DFT results

[r2SCAN+rVV10] ScZr2Ti2Os5 in P4/mmm, partner: MgO(001): work of adhesion to MgO(001) by r2SCAN+rVV10 = 2.47 J/m²
[r2SCAN+rVV10] Ti2ReCo2Be in P4/mmm, partner: MgO(001): work of adhesion to MgO(001) by r2SCAN+rVV10 = 2.87 J/m², wetting ratio with MgO(001) by r2SCAN+rVV10 = 0.48
[r2SCAN+rVV10] C14 WBe2, partner: MgO(001): work of adhesion to MgO(001) by r2SCAN+rVV10 = 1.26 J/m², wetting ratio with MgO(001) by r2SCAN+rVV10 = 0.16
[r2SCAN+rVV10] ScZrTiOs3 in I4/mmm: work of adhesion to MgO(001) by r2SCAN+rVV10 = 2.78 J/m²
[r2SCAN+rVV10] V4ZnAl in P4/mmm, partner: MgO(001), face: (0 0 1): work of adhesion to MgO(001) by r2SCAN+rVV10 = 2.78 J/m²
[r2SCAN+rVV10] V2ReCo in P42/mmc: work of adhesion to MgO(001) by r2SCAN+rVV10 = 1.17 J/m², wetting ratio with MgO(001) by r2SCAN+rVV10 = 0.17
[r2SCAN+rVV10] Ti6SnN3 in Cmcm, partner: MgO(001): work of adhesion to MgO(001) by r2SCAN+rVV10 = 2.28 J/m², wetting ratio with MgO(001) by r2SCAN+rVV10 = 0.66
[r2SCAN+rVV10] ScZr6N8 in Fm-3m: work of adhesion to MgO(001) by r2SCAN+rVV10 = 1.13 J/m²